* MgYScHfO$_{6}$ (space group R3): SevenNet-0 (machine-learned potential) Voigt–Reuss–Hill shear modulus 64.91 GPa, E$_{VRH}$ 169.1 GPa, C11 254.2 GPa, C12 125.9 GPa, C13 87.27 GPa, C33 196.4 GPa
* Rb$_{2}$Sr$_{2}$AsSb (space group P4mm): PET-MAD-S 1.6 (machine-learned potential) Voigt–Reuss–Hill shear modulus 8.27 GPa, E$_{VRH}$ 21.44 GPa, C11 37.53 GPa, C12 2.27 GPa, C13 12.60 GPa, C33 28.21 GPa
* ScHfRhZn (space group P4mm): PBEsol Voigt–Reuss–Hill shear modulus 42.15 GPa, E$_{VRH}$ 113.3 GPa, C11 148.5 GPa, C12 115.4 GPa, C13 101.8 GPa, C33 158.5 GPa
* RbLaSnBr6 (space group P312): PBEsol Voigt–Reuss–Hill shear modulus 3.20 GPa, E$_{VRH}$ 8.65 GPa, C11 21.07 GPa, C12 14.67 GPa, C13 7.06 GPa, C33 7.46 GPa
* In$_{3}$P$_{2}$As (space group C2/m): PET-OMAD-S (machine-learned potential) Voigt–Reuss–Hill shear modulus 24.66 GPa, E$_{VRH}$ 64.25 GPa, Hill-averaged Poisson ratio 0.303, calculated Vickers hardness (empirical relation) 3.723 GPa, polycrystalline P-wave velocity 4.165 km/s, polycrystalline shear wave velocity 2.215 km/s
* Pb$_{4}$S$_{3}$Se (space group Pmmm): PET-OMat-S (machine-learned potential) Voigt–Reuss–Hill shear modulus 25.08 GPa, E$_{VRH}$ 64.36 GPa, Hill-averaged Poisson ratio 0.283, polycrystalline P-wave velocity 3.327 km/s, polycrystalline shear wave velocity 1.830 km/s, Θ$_{D}$ (elastic) 200.4 K
* Ag$_{2}$AlBO$_{4}$ (space group I$\bar{4}$): SevenNet-0 (machine-learned potential) Voigt–Reuss–Hill shear modulus 37.04 GPa, E$_{VRH}$ 102.1 GPa, C11 208.8 GPa, C12 104.4 GPa, C13 121.5 GPa, C33 158.9 GPa
* BaAuIn$_{5}$ (space group P4/mmm): HSE06 Voigt–Reuss–Hill shear modulus 21.20 GPa, E$_{VRH}$ 54.58 GPa, C11 76.32 GPa, C12 25.93 GPa, C13 27.05 GPa, C33 71.99 GPa